Compound, Symmetry, System, Method, Ionization energy [eV]
ZrSn₂SSe₅, "Cm, monoclinic", "2D form, 1 layer", r2SCAN, 6.22
scandium(III) selenide (Sc₂Se₃), "P2₁/m, monoclinic", "(010) surface, 5.7 Å film", mBEEF, 5.83
(11-20) ordered Cd₀.₂₅Zn₀.₇₅Te surface, "R3m, rhombohedral", 6.5 Å film, HLE16, 6.71
sodium lanthanum chloride (Na₃LaCl₆), "R-3, rhombohedral", "(10-10) surface, 8.1 Å film", mBEEF, 7.49
potassium vanadium bromide (K₂VBr₆), -, "slab cut parallel to the (111) plane, about 12 Å thick (on the ordered crystal's own axes), with Cs for the outermost K", HSE06, 6.47
HCdOF, -, "slab cut parallel to the (010) plane, about 11 Å thick (on the ordered crystal's own axes)", mTASK, 6.72
(11-20) Ga₂AlBAs₄ surface, "R3m, rhombohedral", 5.8 Å film, HSE06, 5.06
rubidium thallium sulfide (RbTlS), "P3m1, trigonal", "(11-20) surface, 6.4 Å film", HISS, 4.43